Computed values

Compound, Space group, Case, Method, Remark, Result
rock-salt lead polonide, -, hole transport, HSE06 + SOC, -, "S (900 K, doping 1e+18 cm⁻³) 41 μV K⁻¹; S (900 K, doping 1e+19 cm⁻³) 47 μV K⁻¹; S (900 K, doping 1e+20 cm⁻³) 93 μV K⁻¹; S (900 K, doping 1e+21 cm⁻³) 86 μV K⁻¹"
Bi2Pt3Se2, "I2_13, No. 199", hole transport, r²SCAN + SOC, "The undoped crystal's own electrons and holes change the coefficient by 10 μV/K or more up to 10²¹ per cm³ at 300 K, up to 10²¹ at 600 K and up to 10²¹ at 900 K, and the second set's often at heavier doping and lower temperature too. Those values, of which some even have their sign reversed, hang on the overlap, and on giving electrons and holes the same relaxation time. r2SCAN can close a real gap. HSE06 gives these bands no gap", "S (900 K, doping 1e+18 cm⁻³) -13 μV K⁻¹; S (900 K, doping 1e+19 cm⁻³) -13 μV K⁻¹; S (900 K, doping 1e+20 cm⁻³) -14 μV K⁻¹; S (900 K, doping 1e+21 cm⁻³) -19 μV K⁻¹"
potassium hydrogen phosphoramidate, "P2_1/c, No. 14", hole transport, r²SCAN + SOC, "The holes are so heavy that they may hop rather than move in bands, which the calculation assumes", "S (900 K, doping 1e+18 cm⁻³) 843 μV K⁻¹; S (900 K, doping 1e+19 cm⁻³) 645 μV K⁻¹; S (900 K, doping 1e+20 cm⁻³) 446 μV K⁻¹; S (900 K, doping 1e+21 cm⁻³) 244 μV K⁻¹"
ScAlO3, R-3, holes, r²SCAN + SOC, -, "S (900 K, doping 1e+18 cm⁻³) 912 μV K⁻¹; S (900 K, doping 1e+19 cm⁻³) 714 μV K⁻¹; S (900 K, doping 1e+20 cm⁻³) 516 μV K⁻¹; S (900 K, doping 1e+21 cm⁻³) 318 μV K⁻¹"
tetragonal thallium monoselenide, "I4/mcm, No. 140", hole transport, HSE06 + SOC, -, "S (900 K, doping 1e+18 cm⁻³) -86 μV K⁻¹; S (900 K, doping 1e+19 cm⁻³) 216 μV K⁻¹; S (900 K, doping 1e+20 cm⁻³) 152 μV K⁻¹"
PbSnTe2, R-3m, electrons, HSE06 + SOC, -, "S (900 K, doping 1e+18 cm⁻³) 19 μV K⁻¹; S (900 K, doping 1e+19 cm⁻³) -77 μV K⁻¹; S (900 K, doping 1e+20 cm⁻³) -157 μV K⁻¹"
Sn2HfF8, "C2/m, No. 12", hole transport, r²SCAN + SOC, -, "S (900 K, doping 1e+18 cm⁻³) 756 μV K⁻¹; S (900 K, doping 1e+19 cm⁻³) 558 μV K⁻¹; S (900 K, doping 1e+20 cm⁻³) 361 μV K⁻¹; S (900 K, doping 1e+21 cm⁻³) 174 μV K⁻¹"
GaTaO4, I41md, holes, r²SCAN + SOC, -, "S (900 K, doping 1e+18 cm⁻³) 719 μV K⁻¹; S (900 K, doping 1e+19 cm⁻³) 521 μV K⁻¹; S (900 K, doping 1e+20 cm⁻³) 325 μV K⁻¹; S (900 K, doping 1e+21 cm⁻³) 145 μV K⁻¹"
caesium triborate, "P2_12_12_1, No. 19", n-type carriers, r²SCAN + SOC, -, "S (900 K, doping 1e+18 cm⁻³) -560 μV K⁻¹; S (900 K, doping 1e+19 cm⁻³) -363 μV K⁻¹; S (900 K, doping 1e+20 cm⁻³) -178 μV K⁻¹"
Al2InP3, "Cc, No. 9", n-type carriers, r²SCAN + SOC, -, "S (900 K, doping 1e+18 cm⁻³) -623 μV K⁻¹; S (900 K, doping 1e+19 cm⁻³) -426 μV K⁻¹; S (900 K, doping 1e+20 cm⁻³) -237 μV K⁻¹; S (900 K, doping 1e+21 cm⁻³) -90 μV K⁻¹"
β-MgMoO4, C2/m, holes, HSE06 + SOC, "The holes are so heavy that they may hop rather than move in bands, which the calculation assumes", "S (900 K, doping 1e+18 cm⁻³) 863 μV K⁻¹; S (900 K, doping 1e+19 cm⁻³) 665 μV K⁻¹; S (900 K, doping 1e+20 cm⁻³) 467 μV K⁻¹; S (900 K, doping 1e+21 cm⁻³) 273 μV K⁻¹"
Sn5O10P2, "P-1, No. 2", n-type carriers, HSE06 + SOC, -, "S (900 K, doping 1e+18 cm⁻³) -616 μV K⁻¹; S (900 K, doping 1e+19 cm⁻³) -418 μV K⁻¹; S (900 K, doping 1e+20 cm⁻³) -224 μV K⁻¹; S (900 K, doping 1e+21 cm⁻³) -70 μV K⁻¹"
SiPN3, "P2_1, No. 4", n-type carriers, r²SCAN + SOC, -, "S (900 K, doping 1e+18 cm⁻³) -745 μV K⁻¹; S (900 K, doping 1e+19 cm⁻³) -547 μV K⁻¹; S (900 K, doping 1e+20 cm⁻³) -351 μV K⁻¹; S (900 K, doping 1e+21 cm⁻³) -174 μV K⁻¹"
TiS5, "Cmcm, No. 63", n-type carriers, r²SCAN + SOC, "The undoped crystal's own electrons and holes change the coefficient by 10 μV/K or more up to 10¹⁹ per cm³ at 300 K, up to 10²⁰ at 600 K and up to 10²⁰ at 900 K, and the second set's often at heavier doping and lower temperature too. Those values hang on the gap, and on giving electrons and holes the same relaxation time. r2SCAN usually makes a gap too narrow. HSE06 gives these bands a gap of 0.06 eV", "S (900 K, doping 1e+18 cm⁻³) -10 μV K⁻¹; S (900 K, doping 1e+19 cm⁻³) -24 μV K⁻¹; S (900 K, doping 1e+20 cm⁻³) -101 μV K⁻¹; S (900 K, doping 1e+21 cm⁻³) -67 μV K⁻¹"
BiHSe2O6, "Cc, No. 9", n-type carriers, HSE06 + SOC, -, "S (900 K, doping 1e+18 cm⁻³) -713 μV K⁻¹; S (900 K, doping 1e+19 cm⁻³) -514 μV K⁻¹; S (900 K, doping 1e+20 cm⁻³) -316 μV K⁻¹; S (900 K, doping 1e+21 cm⁻³) -118 μV K⁻¹"
CuSmP2, "I4/mmm, No. 139", n-type carriers, r²SCAN + SOC, "The undoped crystal's own electrons and holes change the coefficient by 10 μV/K or more up to 10²¹ per cm³ at 300 K, up to 10²¹ at 600 K and up to 10²¹ at 900 K, and the second set's often at heavier doping and lower temperature too. Those values, of which some even have their sign reversed, hang on the overlap, and on giving electrons and holes the same relaxation time. r2SCAN can close a real gap. In the DFT code and without spin-orbit coupling, HSE06 gives these bands no gap", "S (900 K, doping 1e+18 cm⁻³) -9 μV K⁻¹; S (900 K, doping 1e+19 cm⁻³) -9 μV K⁻¹; S (900 K, doping 1e+20 cm⁻³) -8 μV K⁻¹; S (900 K, doping 1e+21 cm⁻³) 0 μV K⁻¹"